Simulation summary

| formula | space group | system | theory | work function Φ [eV] |
|---|---|---|---|---|
| (010) SrPd2Al surface | Pmmn | 6.9-Å-thick slab | GGA-PBEsol | 3.66 |
| (11-20) Ti2NAs surface | R3m | 9.4-Å-thick slab | r²SCAN | 4.22 |
| ZrNb3C3 | R3m | (11-20) surface, 6.3 Å film | HSE | 3.33 |
| CrPtNi3 | C2/m | (100) surface, 19.0 Å film | r²SCAN | 4.47 |